First-principles data

* GaFeHf4 (P4/mcc): MACE-MPA-0 (machine-learned potential) lowest q = 0 optical phonon frequency ν_opt (minus sign if imaginary) 61.12 1/cm
* InSc2Se (R-3m): SevenNet-0 (machine-learned potential) (remark: doubtful: it relaxed to a cell whose proportions differ from the given one's by over 8%) lowest q = 0 optical phonon frequency ν_opt (minus sign if imaginary) 85.07 1/cm
* YHf4Co5 (P4/mmm): DFT-PBEsol lowest q = 0 optical phonon frequency ν_opt (minus sign if imaginary) 35.91 1/cm
* magnesium titanium trioxide (P-1): rigid-ion Morse (force field) lowest q = 0 optical phonon frequency ν_opt (minus sign if imaginary) 131.5 1/cm
* Pd7ScAs2 (I4/mmm): DFT-PBEsol lowest q = 0 optical phonon frequency ν_opt (minus sign if imaginary) 73.98 1/cm
* AuNi2Zr2 (P4/mbm): DFT-PBEsol lowest q = 0 optical phonon frequency ν_opt (minus sign if imaginary) 72.11 1/cm
* AgTa8 (I4/mmm): PET-OMAD-S (machine-learned potential) lowest q = 0 optical phonon frequency ν_opt (minus sign if imaginary) 63.77 1/cm
* Cd2MgSSe2 (Immm): PET-OMat-S (machine-learned potential) lowest q = 0 optical phonon frequency ν_opt (minus sign if imaginary) 45.78 1/cm
* ZnAg6Ca2 (P-3m1): PET-MAD-S 1.6 (machine-learned potential) lowest q = 0 optical phonon frequency ν_opt (minus sign if imaginary) 61.35 1/cm
* PdPtTe2Se2 (P21/c): DFT-PBEsol lowest q = 0 optical phonon frequency ν_opt (minus sign if imaginary) 51.73 1/cm
* Ga2TiF8 (C2/m): DFT-PBEsol lowest q = 0 optical phonon frequency ν_opt (minus sign if imaginary) 48.30 1/cm
* Mg5NiZn4 (P4/mmm): PET-OMat-S (machine-learned potential) lowest q = 0 optical phonon frequency ν_opt (minus sign if imaginary) 59.77 1/cm